Relaxed structures from a DFT study of the reaction H2O(g) → OH* + H* (dissociative adsorption) at the two atoms of one dimer (bare As and bare As) on clean InAs(001)-β2(2×4)

They can include metastable forms and reference structures, such as a clean host or a free molecule. Learned potentials proposed many of the starting structures, and made any amorphous part.

A slab (As56H26In44O), relaxed in r2SCAN+rVV10 with the first 56 atoms held:
127
Lattice="17.2042 0 0 0 17.2042 0 0 0 25" pbc="T T F"
H 0.987 0 6
H 3.314 0 6
H 7.615 0 6
H 9.589 0 6
H 11.916 0 6
H 16.217 0 6
H 3.314 4.301 6
H 5.288 4.301 6
H 7.615 4.301 6
H 11.916 4.301 6
H 13.89 4.301 6
H 16.217 4.301 6
H 0.987 8.602 6
H 3.314 8.602 6
H 7.615 8.602 6
H 9.589 8.602 6
H 11.916 8.602 6
H 16.217 8.602 6
H 3.314 12.903 6
H 5.288 12.903 6
H 7.615 12.903 6
H 11.916 12.903 6
H 13.89 12.903 6
H 16.217 12.903 6
As 2.15 0 6.994
As 6.452 0 6.994
As 10.753 0 6.994
As 15.054 0 6.994
As 2.15 4.301 6.994
As 6.452 4.301 6.994
As 10.753 4.301 6.994
As 15.054 4.301 6.994
As 2.15 8.602 6.994
As 6.452 8.602 6.994
As 10.753 8.602 6.994
As 15.054 8.602 6.994
As 2.15 12.903 6.994
As 6.452 12.903 6.994
As 10.753 12.903 6.994
As 15.054 12.903 6.994
In 2.15 2.15 8.514
In 6.452 2.15 8.514
In 10.753 2.15 8.514
In 15.054 2.15 8.514
In 2.15 6.452 8.514
In 6.452 6.452 8.514
In 10.753 6.452 8.514
In 15.054 6.452 8.514
In 2.15 10.753 8.514
In 6.452 10.753 8.514
In 10.753 10.753 8.514
In 15.054 10.753 8.514
In 2.15 15.054 8.514
In 6.452 15.054 8.514
In 10.753 15.054 8.514
In 15.054 15.054 8.514
As 12.897 2.109 9.969
As 4.325 2.181 10.026
As 0.049 2.253 9.964
As 8.621 2.255 10.018
As 4.326 6.426 10.031
As 8.621 6.353 10.022
As 12.895 10.712 9.968
As 4.325 10.779 10.028
As 0.046 10.854 9.973
As 8.621 10.857 10.018
As 8.621 14.944 10.023
As 4.326 15.023 10.029
As 12.972 6.431 10.129
As 17.192 6.406 10.13
As 17.191 15.016 10.132
As 12.971 15.054 10.132
In 8.696 -0.002 11.352
In 8.7 8.608 11.365
In 4.385 0.001 11.461
In 16.982 0.125 11.476
In 4.393 8.603 11.471
In 13.3 8.663 11.543
In 17.01 8.715 11.471
In 13.326 0.077 11.561
In 13.161 4.174 11.603
In 4.441 4.301 11.635
In 13.127 12.792 11.59
In 4.443 12.9 11.636
In 17.143 4.222 11.706
In 8.676 4.302 11.7
In 17.161 12.834 11.706
In 8.669 12.895 11.709
As 2.097 0.009 12.841
As 6.569 0.001 12.847
As 10.945 0.01 12.794
As 10.942 8.594 12.79
As 2.106 8.612 12.857
As 6.576 8.608 12.858
As 2.26 4.3 13.209
As 10.883 4.29 13.215
As 15.172 9.508 13.23
As 15.108 12.014 13.225
As 2.263 12.898 13.216
As 10.873 12.902 13.204
As 15.176 0.911 13.262
As 15.121 3.412 13.256
As 6.542 4.303 13.327
As 6.538 12.893 13.333
In 2.902 1.988 14.336
In 10.195 1.985 14.323
In 2.911 6.612 14.328
In 10.197 6.607 14.307
In 2.922 10.591 14.348
In 2.901 15.222 14.32
In 10.207 15.219 14.297
In 10.424 10.574 14.428
In 6.559 15.291 14.644
In 6.559 1.906 14.652
In 6.574 6.698 14.659
In 6.607 10.502 14.68
H 13.18 9.883 15.007
H 13.114 11.4 15.09
O 12.619 10.603 15.345
As 4.47 1.239 16.248
As 4.476 7.355 16.245
As 4.468 15.96 16.238
As 8.656 15.951 16.237
As 8.649 1.229 16.251
As 8.673 7.37 16.252
As 4.49 9.841 16.253
As 8.698 9.857 16.252

A slab (As56H26In44O), relaxed in r2SCAN+rVV10 with the first 56 atoms held:
127
Lattice="17.2042 0 0 0 17.2042 0 0 0 25" pbc="T T F"
H 0.987 0 6
H 3.314 0 6
H 7.615 0 6
H 9.589 0 6
H 11.916 0 6
H 16.217 0 6
H 3.314 4.301 6
H 5.288 4.301 6
H 7.615 4.301 6
H 11.916 4.301 6
H 13.89 4.301 6
H 16.217 4.301 6
H 0.987 8.602 6
H 3.314 8.602 6
H 7.615 8.602 6
H 9.589 8.602 6
H 11.916 8.602 6
H 16.217 8.602 6
H 3.314 12.903 6
H 5.288 12.903 6
H 7.615 12.903 6
H 11.916 12.903 6
H 13.89 12.903 6
H 16.217 12.903 6
As 2.15 0 6.994
As 6.452 0 6.994
As 10.753 0 6.994
As 15.054 0 6.994
As 2.15 4.301 6.994
As 6.452 4.301 6.994
As 10.753 4.301 6.994
As 15.054 4.301 6.994
As 2.15 8.602 6.994
As 6.452 8.602 6.994
As 10.753 8.602 6.994
As 15.054 8.602 6.994
As 2.15 12.903 6.994
As 6.452 12.903 6.994
As 10.753 12.903 6.994
As 15.054 12.903 6.994
In 2.15 2.15 8.514
In 6.452 2.15 8.514
In 10.753 2.15 8.514
In 15.054 2.15 8.514
In 2.15 6.452 8.514
In 6.452 6.452 8.514
In 10.753 6.452 8.514
In 15.054 6.452 8.514
In 2.15 10.753 8.514
In 6.452 10.753 8.514
In 10.753 10.753 8.514
In 15.054 10.753 8.514
In 2.15 15.054 8.514
In 6.452 15.054 8.514
In 10.753 15.054 8.514
In 15.054 15.054 8.514
As 12.898 2.095 9.965
As 4.326 2.18 10.027
As 0.048 2.253 9.968
As 8.621 2.261 10.019
As 8.621 6.347 10.02
As 4.326 6.423 10.031
As 12.899 10.731 9.962
As 0.047 10.847 9.97
As 4.325 10.776 10.028
As 8.619 10.86 10.014
As 4.326 15.021 10.03
As 8.621 14.953 10.021
As 12.967 6.439 10.129
As 17.193 6.41 10.127
As 12.975 15.045 10.144
As 17.188 15.012 10.139
In 8.682 8.605 11.35
In 8.696 0.006 11.353
In 4.383 -0.001 11.46
In 16.975 0.128 11.482
In 4.385 8.6 11.471
In 13.298 8.685 11.528
In 16.994 8.714 11.477
In 13.33 0.074 11.571
In 13.134 4.166 11.583
In 4.443 4.3 11.639
In 13.164 12.782 11.614
In 4.438 12.897 11.636
In 17.153 4.231 11.701
In 8.671 4.306 11.709
In 17.133 12.817 11.711
In 8.674 12.903 11.7
As 2.095 0.008 12.841
As 6.568 -0.002 12.846
As 10.929 8.632 12.758
As 10.944 17.2 12.796
As 2.101 8.605 12.859
As 6.571 8.594 12.856
As 15.112 3.45 13.236
As 2.263 4.301 13.215
As 10.88 4.281 13.198
As 15.159 9.473 13.246
As 2.256 12.894 13.21
As 10.881 12.901 13.215
As 15.172 0.941 13.274
As 6.541 4.303 13.333
As 15.114 11.983 13.271
As 6.541 12.895 13.327
In 2.904 1.985 14.336
In 10.207 1.979 14.317
In 2.933 6.614 14.33
In 2.916 10.589 14.344
In 10.199 10.592 14.315
In 2.898 15.216 14.315
In 10.194 15.215 14.309
In 10.437 6.635 14.371
In 6.558 15.292 14.646
In 6.561 1.906 14.651
In 6.622 6.693 14.671
In 6.584 10.498 14.663
H 13.269 7.417 14.83
H 13.25 5.875 14.934
O 12.744 6.669 15.152
As 4.473 1.231 16.247
As 8.653 1.237 16.247
As 8.732 7.326 16.229
As 4.502 7.357 16.242
As 4.465 15.952 16.235
As 8.649 15.958 16.246
As 4.491 9.843 16.251
As 8.683 9.811 16.256

A slab (As56H26In44O), relaxed in r2SCAN+rVV10 with the first 56 atoms held:
127
Lattice="17.2042 0 0 0 17.2042 0 0 0 25" pbc="T T F"
H 0.987 0 6
H 3.314 0 6
H 7.615 0 6
H 9.589 0 6
H 11.916 0 6
H 16.217 0 6
H 3.314 4.301 6
H 5.288 4.301 6
H 7.615 4.301 6
H 11.916 4.301 6
H 13.89 4.301 6
H 16.217 4.301 6
H 0.987 8.602 6
H 3.314 8.602 6
H 7.615 8.602 6
H 9.589 8.602 6
H 11.916 8.602 6
H 16.217 8.602 6
H 3.314 12.903 6
H 5.288 12.903 6
H 7.615 12.903 6
H 11.916 12.903 6
H 13.89 12.903 6
H 16.217 12.903 6
As 2.15 0 6.994
As 6.452 0 6.994
As 10.753 0 6.994
As 15.054 0 6.994
As 2.15 4.301 6.994
As 6.452 4.301 6.994
As 10.753 4.301 6.994
As 15.054 4.301 6.994
As 2.15 8.602 6.994
As 6.452 8.602 6.994
As 10.753 8.602 6.994
As 15.054 8.602 6.994
As 2.15 12.903 6.994
As 6.452 12.903 6.994
As 10.753 12.903 6.994
As 15.054 12.903 6.994
In 2.15 2.15 8.514
In 6.452 2.15 8.514
In 10.753 2.15 8.514
In 15.054 2.15 8.514
In 2.15 6.452 8.514
In 6.452 6.452 8.514
In 10.753 6.452 8.514
In 15.054 6.452 8.514
In 2.15 10.753 8.514
In 6.452 10.753 8.514
In 10.753 10.753 8.514
In 15.054 10.753 8.514
In 2.15 15.054 8.514
In 6.452 15.054 8.514
In 10.753 15.054 8.514
In 15.054 15.054 8.514
As 12.897 2.111 9.969
As 0.05 2.244 9.965
As 4.325 2.18 10.027
As 8.621 2.268 10.02
As 8.62 6.344 10.017
As 4.326 6.425 10.032
As 12.898 10.735 9.96
As 0.046 10.837 9.974
As 4.325 10.776 10.03
As 8.617 10.87 10.011
As 4.326 15.024 10.03
As 8.621 14.961 10.021
As 12.968 6.43 10.133
As 17.194 6.402 10.13
As 12.972 15.045 10.141
As 17.191 15.001 10.135
In 8.672 8.608 11.333
In 8.7 0.014 11.355
In 4.385 0.002 11.463
In 16.982 0.113 11.474
In 4.381 8.601 11.476
In 13.3 8.684 11.515
In 16.992 8.704 11.483
In 13.329 0.076 11.558
In 13.153 4.17 11.616
In 4.446 4.301 11.635
In 13.162 12.786 11.614
In 4.437 12.899 11.633
In 17.145 4.218 11.704
In 8.689 4.309 11.714
In 17.133 12.81 11.711
In 8.674 12.912 11.698
As 10.92 8.645 12.733
As 2.095 0.006 12.842
As 6.571 0.002 12.847
As 10.95 0.013 12.796
As 2.095 8.605 12.865
As 6.572 8.599 12.857
As 2.264 4.298 13.209
As 10.89 4.305 13.213
As 15.147 9.474 13.248
As 2.256 12.894 13.211
As 10.881 12.914 13.213
As 15.178 0.91 13.261
As 15.125 3.411 13.26
As 6.547 4.305 13.328
As 15.11 11.983 13.273
As 6.541 12.901 13.328
In 2.904 1.986 14.333
In 10.212 1.998 14.32
In 2.928 6.608 14.327
In 2.917 10.59 14.345
In 10.195 10.6 14.298
In 2.9 15.215 14.317
In 10.197 15.23 14.305
In 10.413 6.665 14.357
In 6.561 1.911 14.649
In 6.56 15.296 14.649
In 6.613 6.694 14.666
In 6.581 10.506 14.661
H 13.18 7.676 14.815
O 12.686 6.926 15.183
H 12.903 6.888 16.121
As 4.472 1.235 16.245
As 8.654 1.246 16.245
As 8.722 7.341 16.228
As 4.499 7.354 16.238
As 8.688 9.828 16.248
As 4.464 15.956 16.237
As 8.653 15.967 16.245
As 4.491 9.84 16.252
